Simulation summary

Calculations on Ti8Co6PdPt (space group P2/m) with PBEsol (remark: doubtful) yield a bulk modulus of 173 GPa.